PET-OMat-S+D3(BJ) (machine-learned potential) gives In<sub>2</sub>Ga<sub>4</sub>AlSb<sub>7</sub> (space group Imm2) a bulk modulus of 48 GPa.